Simulation summary

r2SCAN predicts that As substituting for N in Ti3GeN2 [P63/mmc] (1 in 16) has a DOS within ~0.4 eV of E<sub>F</sub> of 0.468 states/eV per atom.
HISS gives a substitutional Pt impurity at the Pd site (Pt<sub>Pd</sub>) (site 1 of 4) in trigonal Pd<sub>13</sub>Al<sub>9</sub> [P-3m1] (1 in 26) a DOS within ~0.4 eV of E<sub>F</sub> of 0.221 states/eV per atom.
optPBE-vdW gives tetragonal CuSbAs<sub>2</sub> [I-42d] a DOS within ~0.4 eV of E<sub>F</sub> of 0.236 states/eV per atom.
BEEF-vdW predicts that S substituting for As in In3AlAsSb3 [P3m1] (1 in 4) has a DOS within ~0.4 eV of E<sub>F</sub> of 0.126 states/eV per atom.
PBEsol gives tetragonal Ti<sub>4</sub>Ta<sub>3</sub>VN<sub>4</sub> [I4mm] a DOS within ~0.4 eV of E<sub>F</sub> of 0.602 states/eV per atom.
r2SCAN gives Co substituting for Ir in Sc2Ir [Fd-3m] (1 in 8) a DOS within ~0.4 eV of E<sub>F</sub> of 0.791 states/eV per atom.
HSEsol gives monoclinic Sc<sub>5</sub>CO<sub>5</sub> [C2/m] a DOS within ~0.4 eV of E<sub>F</sub> of 0.152 states/eV per atom.
PBEsol gives a neutral Ti-on-Hf antisite (Ti<sub>Hf</sub>) in orthorhombic ordered Hf<sub>0.5</sub>Ti<sub>0.5</sub>Si<sub>2</sub> [F222] (36-atom cell) a DOS within ~0.4 eV of E<sub>F</sub> of 0.355 states/eV per atom.
r2SCAN-L gives monoclinic ordered Hf<sub>3.5</sub>Zr<sub>0.5</sub>N<sub>3</sub> [Pm] a DOS within ~0.4 eV of E<sub>F</sub> of 0.349 states/eV per atom.
mBEEF predicts that tetragonal molybdenum digermanide has a DOS within ~0.4 eV of E<sub>F</sub> of 0.199 states/eV per atom.
HSE06 predicts that Ti substituting for Al in Zr3AlC2 MAX phase [P63/mmc] (1 in 6) has a DOS within ~0.4 eV of E<sub>F</sub> of 0.294 states/eV per atom.
WC gives a substitutional Ta impurity at the W site (Ta<sub>W</sub>) in trigonal tungsten monohydride [P-3m1] (1 in 18) a DOS within ~0.4 eV of E<sub>F</sub> of 0.396 states/eV per atom.
r2SCAN+SOC gives monoclinic HfW<sub>2</sub>TiSi<sub>4</sub> [Pm] a DOS within ~0.4 eV of E<sub>F</sub> of 0.390 states/eV per atom.
r2SCAN+SOC predicts that a substitutional Al impurity at the Sn site (Al<sub>Sn</sub>) in monoclinic Pd<sub>6</sub>SnBi<sub>2</sub> [Cm] (1 in 4) has a DOS within ~0.4 eV of E<sub>F</sub> of 0.378 states/eV per atom.
SOGGA11 gives a substitutional Pd impurity at the Ir site (Pd<sub>Ir</sub>) in tetragonal ScIr<sub>2</sub>In [P4/mmm] (1 in 16) a DOS within ~0.4 eV of E<sub>F</sub> of 0.254 states/eV per atom.
MS-PBEl gives a substitutional As impurity at the C site (As<sub>C</sub>) (site 1 of 3) in orthorhombic Si<sub>4</sub>C<sub>3</sub>Ge [Pmn2<sub>1</sub>] (1 in 12) a DOS within ~0.4 eV of E<sub>F</sub> of 0.132 states/eV per atom.
WC gives CaPd4Bi2 [P42/mnm] a DOS within ~0.4 eV of E<sub>F</sub> of 0.534 states/eV per atom.
HSE06 predicts that a neutral C-on-N antisite (C<sub>N</sub>) (next to 6 Nb) in trigonal Ta<sub>3</sub>Nb<sub>2</sub>C<sub>2</sub>N<sub>3</sub> [P3m1] (40-atom cell) has a DOS within ~0.4 eV of E<sub>F</sub> of 0.389 states/eV per atom.
optB88-vdW gives B substituting for N in NbCrN [P4/nmm] (1 in 8) a DOS within ~0.4 eV of E<sub>F</sub> of 0.419 states/eV per atom.
r2SCAN gives trigonal MnIr<sub>3</sub>Al<sub>2</sub> [P-3m1] a DOS within ~0.4 eV of E<sub>F</sub> of 0.307 states/eV per atom, a spin polarization near E<sub>F</sub> of 59.17 % and a largest local magnetic moment (spin contribution) of 3.801 μB.
r2SCAN predicts that a substitutional Y impurity at the Hf site (Y<sub>Hf</sub>) in tetragonal HfCuGe<sub>2</sub> [P4/nmm] (1 in 8) has a DOS within ~0.4 eV of E<sub>F</sub> of 0.366 states/eV per atom.
HSE06 gives a neutral Sn-on-In antisite (Sn<sub>In</sub>) (site 4 of 5) in tetragonal MgIn<sub>12</sub>Sn<sub>3</sub> [P4/mmm] (32-atom cell) a DOS within ~0.4 eV of E<sub>F</sub> of 0.388 states/eV per atom.
r2SCAN gives a neutral Ag vacancy (V<sub>Ag</sub>) (site 2 of 4) in tetragonal AgAl [I4mm] (24-atom cell) a DOS within ~0.4 eV of E<sub>F</sub> of 0.349 states/eV per atom.
PBEsol gives a substitutional Be impurity at the Sn site (Be<sub>Sn</sub>) in tetragonal manganese distannide [I4/mcm] (1 in 16) a DOS within ~0.4 eV of E<sub>F</sub> of 0.606 states/eV per atom, a spin polarization near E<sub>F</sub> of -25.56 %, a net spin magnetisation per cell of 16.27 μB and a largest local magnetic moment (spin contribution) of 2.248 μB.
HSE06 predicts that a substitutional Zr impurity at the Nb site (Zr<sub>Nb</sub>) in trigonal Hf<sub>2</sub>NbC<sub>3</sub> [P-3m1] (1 in 4) has a DOS within ~0.4 eV of E<sub>F</sub> of 0.173 states/eV per atom.
r2SCAN predicts that a neutral Nb-on-Al antisite (site 3 of 3) in NbCo6Al5 [Cmmm] (36-atom cell) has a DOS within ~0.4 eV of E<sub>F</sub> of 0.385 states/eV per atom, a spin polarization near E<sub>F</sub> of 52.82 %, a net spin magnetisation per cell of 8.998 μB and a largest local magnetic moment (spin contribution) of 0.758 μB.
PBEsol gives a substitutional B impurity at the C site (B<sub>C</sub>) in triclinic Zr<sub>4</sub>C<sub>2</sub>O [P-1] (1 in 10) a DOS within ~0.4 eV of E<sub>F</sub> of 0.332 states/eV per atom.
r2SCAN gives a neutral Si vacancy (V<sub>Si</sub>) in hexagonal thorium disilicide [P6/mmm] (24-atom cell) a DOS within ~0.4 eV of E<sub>F</sub> of 0.535 states/eV per atom.
PBEsol gives a neutral N vacancy (V<sub>N</sub>) in ε-trinickel nitride (24-atom cell) a DOS within ~0.4 eV of E<sub>F</sub> of 0.991 states/eV per atom.
HSE03 predicts that a neutral Zn-on-Ti antisite (Zn<sub>Ti</sub>) (site 3 of 3) in monoclinic Ti<sub>5</sub>Ir<sub>6</sub>Zn [C2/m] (24-atom cell) has a DOS within ~0.4 eV of E<sub>F</sub> of 0.354 states/eV per atom.
r2SCAN predicts that a substitutional vanadium impurity at the Hf site in tetragonal HfCuAl<sub>2</sub> [P4/mmm] (1 in 8) has a DOS within ~0.4 eV of E<sub>F</sub> of 0.363 states/eV per atom.
r2SCAN gives a substitutional Sb impurity at the Sn site (Sb<sub>Sn</sub>) in cubic Nb<sub>6</sub>IrSn [Pm-3] (1 in 4) a DOS within ~0.4 eV of E<sub>F</sub> of 1.013 states/eV per atom.